We ran r2SCAN+rVV10 on TiTaBi2 in Cm and found that its mass density is 11.94 g/cm^3, its ΔE vs. competing phases is 40 meV per atom, its cohesive energy is 4.70 eV atom⁻¹ and its density of states at the Fermi level is 0.56 per eV per atom.